The etch step (*O)3SiF + PF3(g) → (*O)2SiF2 + *OPF2 (PF3 breaking the Si-O back bond) on α-cristobalite SiO2(101) with 4.9 single silanols per nm² (1.63 nm² cell) was studied in r²SCAN+rVV10, where its newly formed Si–F bond distance in the product state equals 1.57 Å and its newly formed O–P bond distance in the product state equals 1.62 Å.
The etch step (*Ge)(*Si)(*SiF)SiF + HF(g) → (*Ge)(*Si)SiF2 + *SiHF (HF breaking the Si-Si dimer bond; Ge in place of one of the site's Si neighbours) on Si(100)-(2×1):F with one F on each dimer atom (lateral cell area of 1.18 nm²) was studied in r²SCAN+rVV10, where its d(Si–F) of the new bond in the product equals 1.59 Å and its d(Si–H) of the new bond in the product equals 1.48 Å.